compound; case; method; remark; result
Ta((CH3)3CN)(CH3NCH2)(N(CH3)2)2 adsorbed on Al-terminated Al3Ta(110); -; rev-vdW-DF2; -; "total net Bader charge summed over the adsorbate atoms -2.06 e; adsorption-induced work function change at a coverage of one adsorbate per 1.86 nm² -0.62 eV; upper end of the adsorbate's harmonic vibrational spectrum 3085 cm-1"
surface-chlorinated monoclinic HfO2(-111) (Cl coverage: 9.2 atoms/nm²); ligand transfer Cl* + Sn(acac)2 → acac* + SnCl(acac), which hands acac to a top Hf atom (originally bonded to 4 O and 3 Cl), 1.31 nm² cell; rev-vdW-DF2//r2SCAN+rVV10; "r2SCAN+rVV10 missed its lab check on barriers; a far lower form of the product probably exists; a lower path may exist; includes the strain of a crowded layer; the saddle may be that of another motion"; ETS − E_products(ads) 1.36 eV